Task: estimate the PBE+U result for Au₃Eu₃Sb₄ in No. 220.
Answer: volume 27.5 Å³/atom

Q: What does LDA give for CrMo₂O₁₂W in No. 44?
A: The density is 4.877 g/cm³, the mean distance to the nearest neighbour is 1.760 Å, the lattice constant a is 7.305 Å, the lattice constant b is 7.337 Å, the lattice constant c is 7.874 Å and the mean distance from the Cr site to its 6 nearest neighbours is 1.830 Å.

Q: What does GGA-PBEsol give for Mg2HfGeO6 in R3 (at 4 GPa)?
A: The lattice constant a is 5.102 Å, the lattice constant c is 13.64 Å, the density is 6.411 g/cm³, the mean distance to the nearest neighbour is 1.940 Å and the mean distance from the Mg site to its 6 nearest neighbours is 2.094 Å.

Task: estimate the GGA-PBE result for BiSbSe₃ in No. 9 ((100) in-plane biaxial strain of -1%).
Answer: volume 30.2 Å³/atom